Calculated properties

Al4PAs3 (Amm2) | r2SCAN+D4 | calculated lowest direct bandgap 1.746 eV